DFT results

SiH2Cl2* → SiH2Cl* + Cl* on NbSi2(10-12), Si-terminated, 3.9 N(CH3)2 nm⁻² precoverage, 1.53 nm² cell; harmonic transition-state theory on RPBE//rev-vdW-DF2 (remark: the barrier may be far too high, as the path may not begin at the reactant's lowest pose; the layer rearranges into a higher form than its reference, and a lower one may exist; getting through the layer probably has a higher barrier; the saddle is mainly another motion than the bond's breaking; further bonds break past the saddle); log10 of the reactive sticking coefficient at 300 °C, neglecting site blocking by the layer: -16.5